| Formula | Case | Theory | Remark | Mo share of the CB edge [%] | CBM spin splitting (minority − majority) [eV] |
|---|---|---|---|---|---|
| P63mc ZnO containing 2.6×10²¹ cm⁻³ of Mo_Zn substitutional defects (6.25% of Zn sites) | periodic neutral doping, host r2SCAN lattice, single mirror plane at the site, without spin-orbit coupling | LAK on r²SCAN geometries | not checked against measurements; another form is close in energy, and other methods may prefer it | 13 | 0.118 |